formula  symmetry  case  theory  theoretical band gap [eV]
YAuSe2  R-3m  on the lattice of YAuS2  DD-r2SCANH  2.42